Simulation summary

We ran PBE on wolframite-type manganese(II) molybdate and found that its net spin moment is 0.00 μB per atom.

When N5Sc4Ta3 (P-3m1) is calculated with r²SCAN, the mass density is 8.84 g cm⁻³, the E_hull (compound itself excluded from the hull) is 24 meV/atom, the cohesive energy per atom is 7.01 eV atom⁻¹ and the Fermi-level density of states is 0.20 per eV per atom.